DFT results

Task: estimate the HSE result for La3GaO6 (Cmc21) (temperature: 300).
Answer: component of the lattice thermal conductivity tensor along c at 300 K (DFT-HSE06, BTE) 3.34 W/m·K

Task: estimate the r²SCAN result for LiMgAlP2 (I-4).
Answer: formation energy -0.77 eV atom⁻¹

Task: estimate the r²SCAN result for PtRh3O7 (P-1).
Answer: shear modulus μ 96 GPa and Young's modulus E 253 GPa

Q: What does r²SCAN give for BaCu<sub>2</sub> (P6/mmm)?
A: The crystallographic density D<sub>x</sub> is 5.97 g/cm3, the ΔE vs. competing phases is 42 meV/atom, the atomisation energy per atom is 3.26 eV atom⁻¹ and the DOS at the Fermi level is 0.43 per eV per atom.